Calculated properties

| Crystal | Symmetry | Case | Theory | Remark | Total magnetic moment per atom [μ_B/atom] | expt. |
|---|---|---|---|---|---|---|
| PdNi9Al2 | No. 123 | - | rSCAN | - | 0.33 | - |
| Cs2CuF6 | No. 225 | uniaxially strained by -3% along [111] | PBEsol | - | 0.11 | - |
| Mn3Ga | No. 223 | uniaxially strained by -0.5% along [111] | PBEsol | - | 0.21 | unstrained Mn3Ga (D022, I4/mmm): saturation moment per atom 0.26 μB |
| Ir | Im-3m | - | AM05 | doubtful | 0.39 | - |
| manganese(IV) oxide | No. 102 | (001) in-plane biaxial strain of +2% | PBE | - | 0.00 | - |
| manganese gallium nitride | No. 221 | (001) in-plane biaxial strain of +1.5%, no out-of-plane cell relaxation | PBE | - | 0.62 | - |
| FeCoV2O6 | No. 2 | - | r²SCAN | - | 0.10 | - |
| CsFeS2 | No. 71 | uniaxially strained by +1% along [010] | PBEsol | - | 0.00 | - |
| Li3Ag2MnF8 | No. 8 | - | r²SCAN | - | 0.29 | - |
| Fe2NiF6 | P42/mnm | - | PBE+U | - | 0.00 | - |
| Sr6Cr2Rh3O15 | No. 155 | - | r²SCAN | - | 0.12 | - |
| KFeHf2F11 | No. 8 | - | r²SCAN | - | 0.27 | - |
| cementite (triiron carbide) | - | uniaxially strained by -1% along [001] | PBE | - | 1.40 | unstrained Fe3C (cementite, Pnma): saturation moment per atom 1.2 μB (291 K, average per Fe atom at 18 C) |
| MnCoSb2As2 | No. 6 | P = 8 GPa | r²SCAN | - | 0.32 | - |
| Li2ScCoF7 | No. 74 | - | r²SCAN | - | 0.00 | - |
| WOsFeB2 | Pnnm | - | PBE | - | 0.00 | - |